SrAgGe3 [I4mm] by PBEsol (remark: without LO-TO splitting) → highest Γ-point phonon frequency 209 1/cm
Mg2TiCd [P4/mmm] by MACE-MPA-0 (machine-learned potential) (remark: without LO-TO splitting) → highest Γ-point phonon frequency 260 1/cm
RuCu4Al2 [I4mm] by MACE-MPA-0 (machine-learned potential) (remark: without LO-TO splitting) → highest Γ-point phonon frequency 278 1/cm
B4N2PAs [P3m1] by MACE-MPA-0 (machine-learned potential) (remark: without LO-TO splitting) → highest Γ-point phonon frequency 849 1/cm
LaZrSbO6 [P312] by PBEsol (remark: without LO-TO splitting) → highest Γ-point phonon frequency 641 1/cm
CrIr2Zn [P4/mmm] by MACE-MPA-0 (machine-learned potential) (remark: without LO-TO splitting) → highest Γ-point phonon frequency 280 1/cm
C10H18Br2Sb4Te2Sn [P-1] by rVV10 (remark: without LO-TO splitting) → highest Γ-point phonon frequency 3045 1/cm
AlH3 [R-3c], under an applied pressure of 15 GPa by PBEsol (remark: without LO-TO splitting) → highest Γ-point phonon frequency 2034 1/cm